Simulation summary

Within DFT-PBE, indium sesquioxide [Pnma] is found to have a relative total energy (Ia-3 phase taken as zero) of 226.9 meV atom⁻¹.
Within DFT (r2SCAN), yttrium(III) oxide [R-3c] (remark: doubtful: it includes the strain energy of another functional's geometry) is found to have a relative total energy (Ia-3 phase taken as zero) of 49.54 meV atom⁻¹.
gadolinium(III) oxide [P-4m2] was studied in MACE-MPA-0 (machine-learned potential), where its relative total energy (Ia-3 phase taken as zero) equals 218.7 meV atom⁻¹.